Simulation summary

Crystal; Symmetry; Functional; Formation energy from the elements [eV per atom]
BaHgSi; #194; DFT-PBEsol; -0.47